First-principles data

formula	system	method	remark	gallium-71 quadrupolar coupling C_Q [MHz]
amorphous InGaO_x (In/Ga = 1/5)	Ga atom (bonded to 4 O at 1.84 to 1.96 Å), defect-free, quenched sample 6	HSE06 on r2SCAN geometries	such values missed their lab check; a learned potential made the glass	-29.4